1. rhombohedral Ba₂AuCu(11-20) surface (R3m), film thickness 9.1 Å: r²SCAN mean distance to the closest neighbouring atom 2.935 Å, height difference between the highest and lowest nuclei in the film 6.869 Å, smallest interatomic separation 2.588 Å
2. monoclinic Sn₂Si₅C(010) surface (Cm), film thickness 7.7 Å: HSE06 ionization energy 5.0 eV